DFT results

[DFT-LDA] Ni2In3 in P-3m1, no. 164, Ta_Ni center, 1 in 12: DOS within ~0.4 eV of E_F = 0.433 states/eV per atom
[HISS] In4GaAlSb6 in Pmm2, no. 25, P_Sb center (site 1 of 6), 1 in 12 (remark: doubtful): DOS within ~0.4 eV of E_F = 0.243 states/eV per atom